Computed values

Q: What does PBEsol give for Ba3PbNb2O9 (No. 194) (biaxially strained by -1% in the (0001) plane)?
A: The strain normal to the (0001) plane is 0.901 %.

Task: estimate the r2SCAN+rVV10 result for WMoP2Br2 (P-6m2) (at 1 GPa).
Answer: density of states within about 0.2 eV of the Fermi level 0.971 states/eV per atom

Q: What does GFN1-xTB (tight binding) give for Co3NiSi8 (No. 12) (biaxially strained by +0.5% in the (001) plane)?
A: The volume is 13.9 Å³ per atom.

Q: What does HSE06 give for ordered Sn0.125Si0.375Ge0.5 (No. 38) (biaxially strained by +1.2% in the (001) plane)?
A: The computed band gap is 0.66 eV.

Task: estimate the EAM (force field) result for TiAgAl2 (No. 160) (remark: without LO-TO splitting).
Answer: highest zone-center phonon 279 cm⁻¹

Q: What does PBE+D3(BJ) give for tetradymite-type Sb2SeTe2 (R-3m) (+3% biaxial strain in the (0001) plane, other dimensions held)?
A: The lowest optical phonon at the zone centre (negative if imaginary) is 44.99 cm⁻¹.

Q: What does r2SCAN0 give for antifluorite Mg2Sn (Fm-3m) (at 4 GPa)?
A: The computed band gap is 1.20 eV.
Experiment gives Mg2Sn (antifluorite, Fm-3m) at ambient pressure a band gap of 0.21 eV (298 K).

Task: estimate the HSE06@PBE result for Li3N (No. 191) (uniaxial ε_[0001] = +1%, ε⊥ = 0).
Answer: computed band gap 2.03 eV
As measured, unstrained Li3N (P6/mmm) has a band gap of 2.2 eV (300 K).

Task: estimate the EAM (force field) result for AlW7 (No. 10).
Answer: shear modulus (Hill average) 123.2 GPa, Young's modulus (Hill average) 316.8 GPa, Poisson's ratio (Hill average) 0.286, longitudinal speed of sound in a polycrystal 4.938 km/s, transverse speed of sound in a polycrystal 2.703 km/s and elastic Debye temperature 354.8 K

Q: What does r2SCAN give for TaMoCo3Ni3 (No. 6)?
A: The density of states within about 0.2 eV of the Fermi level is 0.702 states/eV per atom.

Q: What does WC give for Ti2TaWRu4 (P4/mmm)?
A: The density of states within about 0.2 eV of the Fermi level is 1.230 states/eV per atom.

Task: estimate the rev-vdW-DF2 result for ordered GaSe0.5S0.5 (No. 187).
Answer: hole mass (harmonic mean over directions) 0.288 m_e